Computed values

- titanium gold indium carbide (Ti4AuInC2) in P-6m2, (11-20) slab, 4.6 Å thin film: HSE computed band gap 0.00 eV
- intermetallic V5W4Ru(110) surface in P4/mmm, 8.6 Å thin film: HSE computed band gap 0.00 eV
- hafnium zirconium nitride (HfZr2N) in Immm, (010) slab, 6.6 Å thin film: HSE computed band gap 0.00 eV
- intermetallic ScPd2Cu(100) surface in I4/mmm, 8.0 Å thin film: HSEsol computed band gap 0.00 eV
- HfSSe, sheet: MS2 computed band gap 1.11 eV
- magnesium beryllium carbide (MgBe7C4) in P-43m: HSE computed band gap 1.72 eV
- Pb5Se3Te2(010) surface in Immm, 9.4 Å thin film: r²SCAN computed band gap 0.89 eV
- intermetallic GdPd2In(110) surface in Fm-3m, 9.5 Å thin film: HISS computed band gap 0.00 eV
- intermetallic TiV2Cr(110) surface in P4/mmm, 6.2 Å thin film: r²SCAN computed band gap 0.00 eV
- Hf2AlB6, (10-10) film, about 9 Å thick ({11-20} on the underlying hexagonal axes), with Nb for the outermost Hf: WC+SOC computed band gap 0.00 eV
- yttrium copper silicide (YCuSi) in P63/mmc, (11-20) slab, 10.2 Å thin film: HSE computed band gap 0.00 eV
- silver gold mercury oxide (AgAu3Hg2O8) in P-1: HSE12 computed band gap 2.21 eV
- intermetallic Ir3CuZn4(100) surface in I4/mmm, 6.3 Å thin film: HSE computed band gap 0.00 eV
- intermetallic CoSn2, slab model of the (100) surface, about 13 Å thick, with zirconium in place of the outermost tin: DFT-LDA computed band gap 0.00 eV
- SrGeF6(11-20) surface in R-3m, 10.7 Å thin film: DFT-LDA computed band gap 5.66 eV
- potassium sodium phosphide (KNa2P), slab model of the (110) surface, around 8 Å in thickness, indices relative to the ordered structure's axes, outermost Na exchanged for In: HSE computed band gap 0.00 eV